[HSE06] ordered MgSe₀.₅Te₀.₅ in R3̄m, -2.4% biaxial strain in the (0001) plane, other dimensions held: calculated band gap = 1.02 eV
[r²SCAN] α-Ti, +1% uniaxial strain along [11-20], other dimensions held (remark: without LO-TO splitting): highest zone-center phonon frequency = 166 cm-1
[r²SCAN] In₂Ba₃O₆ in I4/mmm, -2% biaxial strain in the (110) plane: static dielectric constant = 20.6
[r²SCAN] Ga₃PdBa in I4mm: phonon-limited resistivity at 300 K = 23.4 μΩ cm
[optB88-vdW] LiPbBr3 in P21/m: hole mass (harmonic mean over directions) = 2.048 m_e
[PBEsol] PbBeSb₂ in I4̄2d, +1% biaxial strain in the (100) plane: volume = 28.9 Å³/atom
[HSE06] InCr₂B₂ in Cmmm, +4.5% uniaxial strain along [010]: calculated band gap = 0.00 eV
[r²SCANh] Sb₂Se₂Te in R3̄m, -3% uniaxial strain along [0001]: calculated smallest direct gap = 0.528 eV